Computed values

[MACE-MPA-0+D3(BJ) (machine-learned potential)] MgCd2Zn2Se5 (magnesium cadmium zinc selenide) (Imm2): shear modulus (Hill average) = 16.49 GPa, Young's modulus (Hill average) = 44.75 GPa, Poisson's ratio (Hill average) = 0.357, longitudinal speed of sound in a polycrystal = 3.852 km/s, transverse speed of sound in a polycrystal = 1.818 km/s, elastic Debye temperature = 206.2 K
[SevenNet-l3i5 (machine-learned potential)] Lu-Al compound LuAl (Pm-3m): shear modulus (Hill average) = 13.98 GPa, Young's modulus (Hill average) = 39.23 GPa, elastic constant C11 = 71.57 GPa, elastic constant C12 = 65.70 GPa, elastic constant C44 = 33.82 GPa, Poisson's ratio (Hill average) = 0.403
[MACE-MPA-0 (machine-learned potential)] Hf3ZrO8 (hafnium zirconium oxide) (P1): shear modulus (Hill average) = 88.55 GPa, Young's modulus (Hill average) = 231.7 GPa, highest zone-centre vibration of the computed cell = 711.5 cm⁻¹, energy of mixing from HfO2 and ZrO2 in the P21/c structure = 1.254 meV/atom, Poisson's ratio (Hill average) = 0.308, longitudinal speed of sound in a polycrystal = 6.032 km/s
[PET-OMat-S (machine-learned potential)] B4P2AsSb (R3m): shear modulus (Hill average) = 112.1 GPa, Young's modulus (Hill average) = 260.7 GPa, elastic constant C11 = 282.3 GPa, elastic constant C12 = 55.28 GPa, elastic constant C13 = 43.22 GPa, elastic constant C33 = 314.2 GPa
[PET-OMat-S (machine-learned potential)] TaCuZn2 (P4mm): shear modulus (Hill average) = 56.76 GPa, Young's modulus (Hill average) = 147.1 GPa, elastic constant C11 = 187.1 GPa, elastic constant C12 = 89.40 GPa, elastic constant C13 = 97.23 GPa, elastic constant C33 = 145.5 GPa
[PBEsol] KInMo2O8 (P-3m1): shear modulus (Hill average) = 15.74 GPa, Young's modulus (Hill average) = 40.40 GPa, elastic constant C11 = 80.75 GPa, elastic constant C12 = 37.69 GPa, elastic constant C13 = 13.40 GPa
[PET-OMAD-S (machine-learned potential)] CsCl-type GaCo, at a pressure of 6 GPa: shear modulus (Hill average) = 70.54 GPa, Young's modulus (Hill average) = 190.3 GPa, elastic constant C11 = 248.8 GPa, elastic constant C12 = 191.3 GPa, elastic constant C44 = 126.5 GPa, Poisson's ratio (Hill average) = 0.349
[r2SCAN] gallium niobate (C2/m): shear modulus (Hill average) = 67.01 GPa, Young's modulus (Hill average) = 179.8 GPa, Poisson's ratio (Hill average) = 0.342, longitudinal speed of sound in a polycrystal = 7.448 km/s, transverse speed of sound in a polycrystal = 3.653 km/s
[SevenNet-l3i5 (machine-learned potential)] Sc-Co-Ru-Ni compound Sc6CoRu3Ni2 (I4mm): shear modulus (Hill average) = 34.33 GPa, Young's modulus (Hill average) = 94.18 GPa, highest zone-centre vibration of the computed cell = 264.4 cm⁻¹, energy of mixing from Sc3Ru2Ni and Sc3Co2Ni in the P4/mmm structure = -15.79 meV/atom, Poisson's ratio (Hill average) = 0.372, longitudinal speed of sound in a polycrystal = 5.121 km/s
[PET-MAD-S 1.6 (machine-learned potential)] MgLi2SiSe4 (I-4): shear modulus (Hill average) = 15.64 GPa, Young's modulus (Hill average) = 40.88 GPa, elastic constant C11 = 48.12 GPa, elastic constant C12 = 24.59 GPa, elastic constant C13 = 31.07 GPa, elastic constant C33 = 49.09 GPa
[MACE-MPA-0 (machine-learned potential)] Ba2AgAuO4 (barium silver gold oxide) (C2/m): shear modulus (Hill average) = 24.83 GPa, Young's modulus (Hill average) = 66.32 GPa, highest zone-centre vibration of the computed cell = 471.5 cm⁻¹, Poisson's ratio (Hill average) = 0.335, longitudinal speed of sound in a polycrystal = 3.744 km/s, transverse speed of sound in a polycrystal = 1.864 km/s
[PET-OMAD-S (machine-learned potential)] LaRhSn3 (I4mm): shear modulus (Hill average) = 12.43 GPa, Young's modulus (Hill average) = 35.48 GPa, elastic constant C11 = 111.5 GPa, elastic constant C12 = 66.27 GPa, elastic constant C13 = 62.81 GPa, elastic constant C33 = 121.6 GPa